First-principles data

According to RPBE-D3//r²SCAN+rVV10, Zr(NEtMe)4 adsorbed on Si(111), with one H on each top Si atom (coverage 0.65 per nm², intact) (remark: not checked against measurements) has an E_ad (negative values indicate attraction to the surface) of -0.66 eV.